Simulation summary

HSE12s run on MgRh2Si (P4/mmm) finished: DOS near EF (about ±0.2 eV) = 0.300 states/eV per atom, average Fermi velocity = 5.625 10⁵ m/s
HSE run on rutile OsO2, +5.4% [110]/[001] shear strain finished: DOS near EF (about ±0.2 eV) = 0.183 states/eV per atom
vdW-DF-C09 run on Ba2CaAl (P4mm), on the lattice of Sr2CaAl finished: DOS near EF (about ±0.2 eV) = 1.119 states/eV per atom, average Fermi velocity = 2.877 10⁵ m/s
r²SCAN run on orthorhombic MoGeSi (F222, No. 22) finished: DOS near EF (about ±0.2 eV) = 0.247 states/eV per atom, directionally averaged bare plasma frequency = 1.910 eV, ρ0λ averaged over transport directions = 51.26 10⁻¹⁶ Ω m²
AM05 run on Ta3Mo5 (C2) finished: DOS near EF (about ±0.2 eV) = 0.517 states/eV per atom
WC run on Sb3Te2 (R-3m) (remark: doubtful: it relaxed to a cell whose proportions differ from the given one's by over 8%) finished: DOS near EF (about ±0.2 eV) = 0.640 states/eV per atom
r²SCAN run on tetragonal In6Rh (P4/mmm, No. 123) finished: DOS near EF (about ±0.2 eV) = 0.443 states/eV per atom
r²SCAN run on tetragonal Cu4Sc2Mg2B (I4/mmm, No. 139) finished: DOS near EF (about ±0.2 eV) = 0.500 states/eV per atom
GGA-PBEsol run on tetragonal Al2ZnW (I-4m2, No. 119), +1% equibiaxial strain in (001) finished: DOS near EF (about ±0.2 eV) = 0.142 states/eV per atom, total energy per atom referenced to zero strain = 3.242 meV atom⁻¹, average in-plane normal stress (+ tensile, − compressive) = 3.535 GPa
r²SCAN run on MoIr2Ga (P4/mmm) finished: DOS near EF (about ±0.2 eV) = 0.383 states/eV per atom, average Fermi velocity = 6.059 10⁵ m/s, directionally averaged bare plasma frequency = 5.891 eV, ħω_p,ab = 5.832 eV, c-axis unscreened plasma energy = 6.009 eV, ρ0λ averaged over transport directions = 12.27 10⁻¹⁶ Ω m²
GGA-PBEsol run on tetragonal ZnRhMg4 (P4/mmm, No. 123) finished: DOS near EF (about ±0.2 eV) = 0.327 states/eV per atom, isotropic shear modulus μ (Hill approximation) = 39.53 GPa, VRH Young's modulus = 97.15 GPa, C11 = 111.7 GPa, C12 = 49.72 GPa, C13 = 45.90 GPa
TM run on W3Mo5 (P4mm) (remark: doubtful) finished: DOS near EF (about ±0.2 eV) = 0.489 states/eV per atom